crystal & case & functional & remark & vacancy-hop activation energy relative to Ir self-diffusion (migration barrier difference minus binding energy) [eV] \\
\hline
Sn atom occupying an Ir site in amorphous Ir$_{45}$Ta$_{55}$ & sample mean, one value per site & r²SCAN & this method missed its lab check; a learned potential made the glass; only 2 sites gave a value; sites were chosen for an easy hop of the host's atom & -0.70 \\
Be on Ir's site in amorphous Ir45Ta55 & mean over sites & PBEsol on r2SCAN geometries & the same calculation in r2SCAN missed its lab check; a learned potential made the glass; only 2 sites gave a value; sites were chosen for an easy hop of the host's atom & 0.32 \\